Computed values

Measurements on MnSi (P213) find a formation enthalpy of -58.8 kJ/mol, or -0.305 eV/atom (298 K). We ran PW91 on B20 MnSi (P213) (remark: doubtful: it includes the strain energy of another functional's geometry) and found that its formation energy per atom is -0.42 eV/atom.
We ran r2SCAN+D3(BJ) on Bi4Sb4TeSe11 (Pm, No. 6) (remark: doubtful: it includes the strain energy of another functional's geometry) and found that its ΔE_mix vs. C2/m BiSbTe3 and C2/m BiSbSe3 is -4.700 meV/atom.
When a neutral Zr-on-Ta antisite in ZrTaC2 (P4/mmm) (32-atom cell, from the pure elements) is calculated with DFT-PBE, the energy of formation is -0.65 eV.
When Ti8Mn4Be3Os (Pm-3m, No. 221) is calculated with PET-OMat-S (machine-learned potential), the polycrystalline shear wave velocity is 3.190 km/s and the elastic-constant Debye temperature TD is 448.4 K.
We ran WC on a film, in (0001) orientation, of NbC (roughly 9 Å in thickness, outermost Nb sites occupied by In) and found that its electron work function is 3.63 eV.
When the (010) surface of Ti2HfCN2 (Imm2, No. 44) (8.7 Å thick layer) is calculated with DFT-PBEsol, the electron work function is 3.07 eV.
We ran DFT-PBEsol on a 2D slab of WTe2 and found that its electron affinity (EA) is 3.54 eV.
We ran DFT-HSE06 on Cu substituting for Cd in zinc-blende CdSe (F-43m) (1 in 16) (remark: doubtful) and found that its net spin magnetization integrated over the cell is 1 μ_B.
When Ge2N2O (Cm) is calculated with DFT-PBE, the calculated widest gap in the density of states around EF is 2.748 eV and the calculated HOMO-LUMO gap is 2.748 eV.
We ran DFT-PBEsol on Bi incorporated on the Mn sublattice in Cr2MnO4 (I41/amd, No. 141) (substituted fraction x = 1/4) (remark: doubtful) and found that its substitution energy E_sub is 3.14 eV.
When the (10-10) surface of PbSi5C6 (P31m, No. 157) (4.8 Å thick layer) is calculated with DFT-PBEsol, the electron affinity (EA) is 5.47 eV.
In experiments on undoped InGaO3 (β-Ga2O3 type, C2/m), the band gap is 3.3 eV (approximate). We ran HSE06@PBE on a neutral Ga antisite on the In site in hexagonal InGaO3 (P63/mmc, No. 194) (calculated in a cell of 30 atoms) and found that its calculated widest gap in the density of states around EF is 3.051 eV and its calculated HOMO-LUMO gap is 3.051 eV.
We ran r2SCAN+D3(BJ) on a 2D slab of Sb2OS2 (C2/m, No. 12) (2-layer-thick film) and found that its mean nearest-neighbour (NN) spacing is 2.280 Å, its distance between the outermost atomic planes is 8.578 Å and its average interlayer spacing is 5.382 Å.
We ran optB88-vdW on a 2D slab of ZrSnS4 (P2/m, No. 10) (1L) and found that its E_vac − E_VBM is 6.63 eV.
Experiment gives ZrO2 (amorphous) a mean surface energy of 0.7 J/m² (surface enthalpy, derived from calorimetric data). When the (100) surface of polar orthorhombic ZrO2 (5.3 Å thick layer) is calculated with DFT-PBE (remark: doubtful: it includes the strain energy of another functional's geometry), the γ_surf is 1.00 J m-2.
When the (11-20) surface of WRu (R-3m, No. 166) (8.3 Å thick layer) is calculated with DFT-PBE, the electron work function is 4.24 eV.